First-principles data

compound  symmetry  case  method  remark  ²⁷Al isotropic hyperfine coupling constant [MHz]  axial part b of the aluminum-27 hyperfine interaction (A∥ = A_iso + 2b) [MHz]
wurtzite AlN  P63mc  C on N's site next to Si on Al's site, charge +1, spin 1/2, about Cs symmetry, nucleus: Al with 3 N at 1.87 to 1.91 Å and 1 C at 1.99 Å, 1.99 Å from the atom with the most spin, mean of 2 alike  r2SCAN on HSE06 geometries  the isotropic part lacks core polarization  -18.3  3.14